Calculated properties

* GaN (gallium nitride), Sn–Ca complex (SnGa–CaGa), charge +1, spin 1/2, about C1 symmetry, nucleus: Ca with 5 N at 2.19 to 2.96 Å, part of the defect, 2.24 Å from the atom with the most spin: DD-PBE0 on HSE06 geometries (remark: the isotropic part lacks core polarization) isotropic ⁴³Ca hyperfine coupling a -8.89 MHz, anisotropic ⁴³Ca hyperfine constant b (A∥ = a + 2b) -7.24 MHz
* AlN (aluminum nitride), Ca–Ca complex (CaAl–CaAl), charge -1, spin 1/2, about Cs symmetry, nucleus: Ca with 4 N at 2.18 to 2.24 Å, part of the defect, 2.21 Å from the atom with the most spin: DD-PBE0 on HSE06 geometries (remark: the isotropic part lacks core polarization) isotropic ⁴³Ca hyperfine coupling a -10.6 MHz, anisotropic ⁴³Ca hyperfine constant b (A∥ = a + 2b) -6.36 MHz
* cubic yttria, H–Ca complex (H_i–Ca_Y), charge -1, spin 1/2, on the Y site with 6 O at a mean 2.28 Å, about C1 symmetry, nucleus: Ca with 6 O at 2.36 to 2.38 Å, part of the defect, 4.15 Å from the atom with the most spin: DFT-HSE06 (remark: this charge is never the stable one; the isotropic part lacks core polarization) isotropic ⁴³Ca hyperfine coupling a -2.46 MHz, anisotropic ⁴³Ca hyperfine constant b (A∥ = a + 2b) -0.51 MHz
* corundum (aluminum oxide), Ca–C complex (CaAl–CAl), charge -1, spin 1/2, about C1 symmetry, nucleus: Ca with 6 O at 2.06 to 2.37 Å, part of the defect, 3.18 Å from the atom with the most spin: PBEsol on HSE06 geometries (remark: the isotropic part lacks core polarization) isotropic ⁴³Ca hyperfine coupling a -2.32 MHz, anisotropic ⁴³Ca hyperfine constant b (A∥ = a + 2b) -0.44 MHz